First-principles data

compound, space group, case, functional, work function [eV]
Ru2Ir2CuAl3, R-3m, "(10-10) surface, 3.6 Å film", HSE06, 4.4
Mg3Au2Zn4, C2/m, "(010) surface, 8.5 Å film", PBEsol, 4.2
Pd₂B(0 0 1) surface, Pnnm, 7.8 Å film, BEEF-vdW, 5.2
La3V2N6, I4/mmm, "(101) surface, 11.4 Å film", r2SCAN+SOC, 3.0
Mo₂RhNi(1 0 0) surface, I4/mmm, 7.5 Å film, r2SCAN+rVV10, 4.5
Sc₂Pd₂Ga(1 0 0) surface, Immm, 6.4 Å film, r²SCAN, 3.9
ZrTiTe₃(0 1 0) surface, P2₁/m, 9.5 Å film, LDA, 4.6
Y₈C₄Bi(1 1 0) surface, C2/m, 10.4 Å film, HSE06, 2.7